First-principles data

Within r²SCAN on r²SCAN+rVV10 geometries, two Sc atoms substituting for Al, paired, at the 180° domain wall on (10-10) in wurtzite AlN (the zigzag inversion boundary IDB*, charge 0, defect at (0.333, 0.667, 0) and (-0.333, 0.333, 0.5) of the non-polar parent's cell, one defect per 93 Å² of wall, wall moving held flat) (remark: not checked against measurements) is found to have an overall energy barrier for the domain wall to pass the defect, easier direction of 3.258 eV, a largest overall uphill energy for the domain wall to get past the defect, harder of the two directions of 3.260 eV and an activation energy for motion of an equal area of pristine domain wall of 3.110 eV.